Simulation summary

PBEsol run on NiFe (R-3m), (10-10) surface, 5.0 Å film finished: electron work function = 4.68 eV
PBE run on NbTiSi4 (F222, no. 22), Zr_Ti center, 25% Zr-doped finished: unit-cell parameter a = 4.857 angstrom, b = 8.389 angstrom, cell parameter along the c axis = 8.682 angstrom, ⟨d⟩ from the doped site to its 14 NNs = 2.904 angstrom, relative change in volume per atom = 1.977 %
PBEsol run on HfZrC2 (R-3m), (10-10) surface, 5.7 Å film finished: average nearest-neighbor distance = 2.135 angstrom, vertical distance between the film's topmost and bottommost nuclei = 4.384 angstrom, minimum nearest-neighbour distance = 2.123 angstrom
PET-OMAD-S (machine-learned potential) run on tetragonal LaC2 (I4/mmm, no. 139), (110) face, 8.4 Å slab finished: specific surface energy = 0.37 J m-2
MACE-MPA-0 (machine-learned potential) run on FeB-type TiSi (Pnma, no. 62), (100) face, 6.5 Å slab finished: specific surface energy = 2.23 J m-2
HSE06 run on 2H-WTe2 (P63/mmc, no. 194), isolated sheet, layer number N = 1 finished: CBM depth below vacuum = 3.52 eV
PBE run on cubic SrSi2, (001) face, 8.2 Å slab finished: specific surface energy = 0.83 J m-2
LDA run on ZnMg6S7 (R-3m, no. 166) finished: calculated widest gap in the density of states around EF = 1.752 eV, calculated E_LUMO − E_HOMO = 1.752 eV